Computed values

CCSD(T)//ωB97X-D3(BJ) run on reaction of MoO2Cl2 with SiH4 to form MoO2(SiH3)Cl and HCl in the gas phase (remark: not checked against measurements; a species has a lower, rearranged form) finished: heat of reaction ΔH at 298 K = 108.4 kJ mol⁻¹